Simulation summary

Calculations on a (010) slab of orthorhombic Al3Ga2P4As (Imm2) (7.8 Å film) with PBEsol yield a valence band maximum below the vacuum level of 5.5 eV.